Calculated properties

At the HSE06+BSE level, tetragonal ordered Mg0.5Zn0.5O (space group P4/mmm) (+3% strain along the [110] axis, no transverse cell relaxation) shows a BSE refractive index at 589 nm of 2.061.

According to HSE06+BSE, orthorhombic ordered Sn0.25Si0.75O2 (space group Pmmm) has a BSE refractive index at 589 nm of 1.895.

At the HSE06+BSE level, SiAsH (space group R3m) shows a BSE refractive index at 589 nm of 2.986.

According to HSE06+BSE, rhombohedral BaFrF3 (space group R3c) has a BSE refractive index at 589 nm of 1.610.

At the HSE06+BSE level, monoclinic Sn3Ca2O8 (space group C2/m) (under 15 GPa pressure) shows a BSE refractive index at 589 nm of 1.925.

According to HSE06+BSE, orthorhombic zirconium oxide (ZrO2) (space group Pca21) has a BSE refractive index at 589 nm of 2.349. Experiment gives ZrO2 (phase not stated) a refractive index of 2.2 (mean index).

At the HSE06+BSE level, tetragonal beryllium sulphide (BeS) (space group P42/mnm) shows a BSE refractive index at 589 nm of 2.385.

At the HSE06+BSE level, trigonal MgLiNaSe2 (space group P3m1) (at the lattice parameters of NaLiMgS2) shows a BSE refractive index at 589 nm of 2.405.

According to HSE06+BSE, rock-salt zinc(II) oxide has a BSE refractive index at 589 nm of 2.241. In the lab, ZnO (P63mc) shows a refractive index of 2.1 (at 550 nm, transparent contact layer material).

At the HSE06+BSE level, orthorhombic ThCa2S4 (space group Cmmm) (-4.5% axial strain in the [001] direction) shows a BSE refractive index at 589 nm of 2.456.

At the HSE06+BSE level, Ra2ZrSnO6 (space group Fm-3m) shows a BSE refractive index at 589 nm of 2.188.

At the HSE06+BSE level, tetragonal ordered SrBr0.5Cl1.5 (space group P-4m2) shows a BSE refractive index at 589 nm of 1.908.

At the HSE06+BSE level, monoclinic LuAcK2Se4 (space group P2/m) shows a BSE refractive index at 589 nm of 2.589.

According to HSE06+BSE, orthorhombic ThMg2S4 (space group Cmmm) has a BSE refractive index at 589 nm of 2.656.

At the HSE06+BSE level, monoclinic BeMg2S3 (space group Cc) (+3% shear, axes [010] and [001]) shows a BSE refractive index at 589 nm of 2.362.

At the HSE06+BSE level, trigonal Zn3Be3S5Se (space group P3m1) ((0001) plane strained biaxially by -1%) shows a BSE refractive index at 589 nm of 2.518.